Computed values

| crystal | space group | case | method | remark | result | measured |
|---|---|---|---|---|---|---|
| WC-type NbN | P-6m2 | at 12 GPa | DFT-PBEsol | - | density of states N(E) averaged over approximately E<sub>F</sub> ± 0.2 eV 0.119 states/eV per atom | - |
| rock-salt HfN | Fm-3m | at 10 GPa | PW91+SOC | - | density of states N(E) averaged over approximately E<sub>F</sub> ± 0.2 eV 0.299 states/eV per atom; mean Fermi speed 10.79 10⁵ m/s | - |
| rutile WO<sub>2</sub> | P4<sub>2</sub>/mnm | +1.2% biaxial strain in the (001) plane | DFT-PBEsol | doubtful | density of states N(E) averaged over approximately E<sub>F</sub> ± 0.2 eV 0.238 states/eV per atom | - |
| AgCd2FeTe4 | Cm | - | DFT-PBE | - | density of states N(E) averaged over approximately E<sub>F</sub> ± 0.2 eV 0.565 states/eV per atom; spin polarization near the Fermi level -33.39 %; maximum local spin moment 3.233 μ_B | - |
| monoclinic C1 Ge1 Si2 | Cm | +2% uniaxial strain along [010] | DFT-r2SCAN | - | density of states N(E) averaged over approximately E<sub>F</sub> ± 0.2 eV 0.134 states/eV per atom | - |
| tetragonal Pt2 Si1 | I4/mmm | - | DFT-PBE | - | density of states N(E) averaged over approximately E<sub>F</sub> ± 0.2 eV 0.257 states/eV per atom; mean Fermi speed 10.37 10⁵ m/s | - |
| trigonal C4 Cr3 Ta3 | P-3m1 | at 5 GPa | r2SCAN+rVV10 | - | density of states N(E) averaged over approximately E<sub>F</sub> ± 0.2 eV 0.394 states/eV per atom; spin polarization near the Fermi level 16.90 %; maximum local spin moment 2.151 μ_B | - |
| rhombohedral B1 In1 N1 Sb1 | R3m | - | DFT-PBEsol | - | density of states N(E) averaged over approximately E<sub>F</sub> ± 0.2 eV 0.139 states/eV per atom | - |
| monoclinic S4 W1 Zr1 | P2/m | at 1.5 GPa | rev-vdW-DF2 | - | density of states N(E) averaged over approximately E<sub>F</sub> ± 0.2 eV 0.513 states/eV per atom | - |
| orthorhombic Al1 As1 In2 N2 | Imm2 | on the lattice of In2GaN2As | DFT-PBE | - | density of states N(E) averaged over approximately E<sub>F</sub> ± 0.2 eV 0.038 states/eV per atom | - |
| hexagonal C3 Nb2 Ta1 | P-6m2 | - | DFT-r2SCAN | - | density of states N(E) averaged over approximately E<sub>F</sub> ± 0.2 eV 0.768 states/eV per atom | - |
| B2 CoAl | Pm-3m | on the lattice of CoFe | LAK | - | density of states N(E) averaged over approximately E<sub>F</sub> ± 0.2 eV 0.393 states/eV per atom; mean Fermi speed 3.206 10⁵ m/s; spin polarization near the Fermi level 64.57 %; maximum local spin moment 0.192 μ_B | - |
| orthorhombic C1 Mn3 | Cmcm | at 6 GPa | DFT-PBEsol | doubtful | density of states N(E) averaged over approximately E<sub>F</sub> ± 0.2 eV 1.089 states/eV per atom | - |
| cubic Co1 Fe1 | Pm-3m | -1% uniaxial strain along [111] | DFT-PBEsol | - | density of states N(E) averaged over approximately E<sub>F</sub> ± 0.2 eV 0.755 states/eV per atom; spin polarization near the Fermi level -65.20 %; maximum local spin moment 2.674 μ_B; strain-induced change in total energy 1.292 meV atom⁻¹; axial stress under uniaxial loading (tensile positive) -3.737 GPa | unstrained Co1 Fe1 (CuZn type, Pm-3m): ordered moment = 3 μB (for Fe, ordered state) |
| tetragonal Sn1 Te4 Zn3 | P4/mmm | - | DFT-r2SCAN | - | density of states N(E) averaged over approximately E<sub>F</sub> ± 0.2 eV 0.268 states/eV per atom | - |
| SrGa2 | P6/mmm | +0.8% uniaxial strain along [1-100] | DFT-PBE | - | density of states N(E) averaged over approximately E<sub>F</sub> ± 0.2 eV 0.451 states/eV per atom; mean Fermi speed 5.416 10⁵ m/s | - |